Calculated properties

According to MACE-MPA-0 (machine-learned potential), VHfTa2N4 [P4mm, no. 99] has a bulk modulus of 311 GPa.
According to DFT (r2SCAN), Zn2PbCs2S4 [C2/m, no. 12] has a bulk modulus of 31 GPa.
According to PET-OMAD-S (machine-learned potential), ordered AlSe0.5S0.5 [R3m, no. 160] has a bulk modulus of 21 GPa.
According to DFT (PBEsol), WAsO4 [Amm2, no. 38] has a bulk modulus of 125 GPa.
At the DFT (PBEsol) level, HfAgYS4 [Imma, no. 74] shows a bulk modulus of 72 GPa.
At the HISS level, NiV [P4/mmm, no. 123] shows a bulk modulus of 237 GPa.
At the PET-OMat-S (machine-learned potential) level, NbW2MoSi8 [Cmmm] shows a bulk modulus of 200 GPa.
At the DFT (PBEsol) level, ScPtPdZn [I-4m2] shows a bulk modulus of 160 GPa.
At the PET-OMat-S (machine-learned potential) level, Lu4C2SbAs [P-6m2, no. 187] shows a bulk modulus of 91 GPa.
According to DFT (PBEsol), ordered MgS0.4Se0.4Te0.2 [R3m, no. 160] has a bulk modulus of 48 GPa.
At the DFT (PBEsol) level, Au6PdMg [I4/mmm, no. 139] shows a bulk modulus of 158 GPa.
According to PET-OMat-S (machine-learned potential), V2Ca2O7 [C2/m, no. 12] has a bulk modulus of 72 GPa.